compound & space group & method & result \\
\hline
BiCrS3 & P21/m & r2SCAN+rVV10 & μ$_{0M}$ 0.32 T \\
BiNiTeO$_{6}$ & No. 163 & r2SCAN+U & μ$_{0M}$ 0.10 T; DOS spin polarization at E$_{F}$ 100 % \\
NaMnCl$_{5}$ & No. 15 & r2SCAN+U+rVV10 & μ$_{0M}$ 0.22 T; DOS spin polarization at E$_{F}$ 100 % \\
BaCaCuAl & No. 160 & r2SCAN+rVV10 & μ$_{0M}$ 0.054 T; DOS spin polarization at E$_{F}$ 35 % \\